First-principles data

Calculations on gaseous Ir(EtCp)2 (name: bis(ethylcyclopentadienyl)iridium) with ωB97M-V//ωB97X-D3(BJ) yield a C 2p character of the added electron's orbital in the geometry-optimised anion of 49 %, an Ir 5d character of the added electron's orbital in the geometry-optimised anion of 43 % and an excess-electron orbital RMS radius (optimised anion) of 2.1 Å.
Calculations on CH3CH2CH2CH/TiSi(210) (Si termination, lattice parameters b < c < a) with RPBE//rev-vdW-DF2 (remark: the same calculation in rev-vdW-DF2 missed its lab check) yield a formation energy w.r.t. CH4(g) + H2(g) of 3.51 eV.
Calculations on the reaction Si-N + H2O → Si-OH + H-N of one molecule with one Si-N bond in a-SiCN:H with 39 at.% H (modeled as Si36N22C28H54) (one bond selected for low product energy, r = 1.79 Å, CN(attacked Si) = 4 N, CN(leaving N) = 3 Si, angles to the bond at the leaving atom 112° and 127°) with PBE0-D3(BJ) on r2SCAN+rVV10 geometries (remark: barely checked against measurements; the glass is a bond-switching model; probably about 0.2 eV too low, to judge by coupled cluster on molecules) yield a TS energy (relative to the isolated molecule and bare glass) of 2.24 eV and an E_act with respect to the molecule's most favorable state next to the bond of 1.08 eV.
With TASK on r2SCAN+rVV10 geometries, we obtain for an MFM capacitor at V = 0 (film: Pca21 Hf0.5Zr0.5O2 (001), both electrodes: Al (110)) (monodomain ordered-alloy ferroelectric 8 cation layers thick, fcc Al constrained to its in-plane lattice, abrupt interfaces, polarization with respect to Fm-3m fluorite) (remark: the same calculation in HSE06 missed its lab check; the electrode is strained by up to 6.9%; an electrode reconstructed) an electron barrier height for polarization directed away from the interface of 1.24 eV, a φBn at the interface where P points from the film into the electrode of 1.58 eV, a p-type SBH (polarization away from the interface) of 4.11 eV and a hole barrier height for polarization directed toward the interface of 3.78 eV.
Calculations on the reaction EtOH → C2H5O* + H* (by C-H scission; EtOH = ethanol) on clean Pt(111) (slab cell with a surface area of 1.07 nm²) with r2SCAN+rVV10 (remark: its electronic state is in doubt) yield a dTS(C–H) of the bond cleaved in the reaction of 1.54 Å, a lower bound on the imaginary frequency of the transition state of 811 cm^-1 and a ZPE contribution to the energy of the transition state measured from the separated reactants of -0.14 eV.
With r2SCAN with HSE06 band edges, we obtain for a Ga-for-Te substitution (Ga_Te) in alpha-tellurium dioxide in #92 (growth conditions Δμ_Ga = 0 eV and Δμ_Te = 0 eV, measured from the elemental solids or gases) (remark: not checked against measurements) a defect formation energy at the valence band maximum (q = -1) of 0.61 eV and an energy of defect formation with the Fermi level at the gap centre of -1.47 eV.
Calculations on an In atom (bonded to 6 O; 3.24 Å from the defect) at interstitial H (charge +1; as a hydroxyl; nearest metals Ga at 2.5 Å, Ga at 2.5 Å, In at 2.6 Å, Ga at 2.7 Å and In at 3.1 Å) in amorphous In-Ga-Zn oxide (In:Ga:Zn = 2:2:1) with DFT-r2SCAN (remark: not checked against measurements; a learned potential made the glass; without the cell's charged background, about 0.2 eV higher per unit of positive charge; with the core hole its sign may differ) yield an initial-state indium 1s core-electron binding energy minus its mean value in the film without defects of -0.54 eV and an initial-state In 1s core-level binding energy shift relative to the same atom in the defect-free structure of 0.10 eV.
Calculations on an isolated system of one neutral beryllium atom and one neutral magnesium atom (lowest state found, E(AB) − E(A) − E(B)) with scalar-relativistic LDA (remark: not checked against measurements) yield a pair potential V(r) at r = 0.25 Å of 780.3 eV, a pair potential V(r) at r = 0.3 Å of 556.4 eV, a pair potential V(r) at r = 0.35 Å of 410.9 eV, a pair potential V(r) at r = 0.4 Å of 305.3 eV, a pair potential V(r) at r = 0.45 Å of 228.1 eV and a pair potential V(r) at r = 0.5 Å of 171.8 eV.